Calculations on ordered Mg0.75Cd0.25O [P-43m, No. 215] with SevenNet-l3i5+D3(BJ) (machine-learned potential) yield an average volume per atom of 13.0 Å³ per atom.